## hydroxylated (101) face of α-cristobalite (SiO₂) bearing 4.9 Q³ silanols per nm², etch step (*NH)(*O)2SiF + H2O(g) → (*NH)(*O)SiF(OH) + *OH (H2O breaking the Si-O back bond; NH in place of one of the site's O neighbours), simulation cell of 1.63 nm²
r²SCAN+rVV10 results
remark: charges from the smooth valence density
QTAIM charge of the reacting Si atom in the transition state: 3.22 e
QTAIM charge of the reacting H atom in the transition state: 0.66 e